First-principles data

Compound, System, Functional, Remark, Result
gaseous SeH(iPr)⁻, "doublet, in loosely held pieces, anion of: hydrido(isopropyl)selenium", ωB97X-D3(BJ), the ion is at best metastable, d_min(Se–H) 1.470 Å
gaseous SeH(NH2)⁻, "doublet, in loosely held pieces, anion of: amidohydridoselenium", ωB97X-D3(BJ), -, d_min(Se–H) 1.469 Å; distance between the selenium and nitrogen atoms 3.620 Å